formula  case  functional  remark  result
polar orthorhombic (Pca21) ZrO2 with Fe on 12.5% of the cation sites and compensating vacancies on 3.12% of the O sites  stress-free, one quasi-random Zr28Fe4O62 cell, uniform polarization reversal with oxygen crossing the cation planes, through Pbcm  HSE06 on r2SCAN+rVV10 geometries  includes an atom's hop to another site; an electronic state is unsure  calculated band gap (at the transition state) 3.6 eV
first transition state in the aqueous cleavage of the Al-F bond of [AlF(H2O)4-F]⁺ by F⁻  3 further explicit waters, etchant at 1 mol/L, a path on which the metal first binds the new group; at this point: Al-F forms  ωB97M-V/SMD//B3LYP-D4  -  Al-F Wiberg bond order (bond to the leaving group) 0.52; intrinsic atomic orbital charge on the central Al 1.56 e; intrinsic atomic orbital charge on the leaving F -0.68 e; Al-F Wiberg bond order (forming bond) 0.11